Calculated properties

C15 Laves phase BaPd2 by r2SCAN meta-GGA -> average on-site harmonic force constant for barium 69 N/m, average on-site harmonic force constant for palladium 80 N/m